Crystal & Case & Theory & Remark & Zr 3d core-level shift relative to the free ZrF4 molecule (solid BE from EF, molecular BE from E_vac) [eV] \\
\hline
TiN(001)/monoclinic ZrO2(010)/TiN(001) capacitor with excess oxygen (5.5 atoms/nm²) & Zr atom (bonded to 6 O at 2.04 to 2.21 Å; bonded to the added O; 3.1 Å into the monoclinic ZrO2(010) from the electrode's outer plane) at interstitial O (4.3 Å into the monoclinic ZrO2(010) from the electrode's outer plane) in a stack & r²SCAN ΔSCF & atoms' shifts narrowly missed their lab check; one small model of the interface; includes a wider rearrangement of the stack; a final state screened by an electron from the metal, up to 1 eV under the poorly screened one; the oxide's binding energies are probably too high & -9.17 \\
orthorhombic Hf0.5Zr0.5O2 slab between the (111) surfaces of two TiN electrodes, with a further 5.6 O atoms per square nanometre & Zr atom (bonded to 7 O at 2.00 to 2.53 Å and 1 N at 2.39 Å; bonded to the added N; 2.8 Å into the orthorhombic Hf0.5Zr0.5O2 from the electrode's outer plane that the polarization points away from) at interstitial N (1.4 Å outside the electrode's outer plane that the polarization points away from) in a stack & PBEsol ΔSCF on r²SCAN geometries & atoms' shifts narrowly missed their lab check; one small model of the interface; the oxide has a head-to-head domain wall; includes a wider rearrangement of the stack; atoms move off their sites; a final state screened by an electron from the metal, up to 1 eV under the poorly screened one; the oxide's binding energies are probably too high & -9.22 \\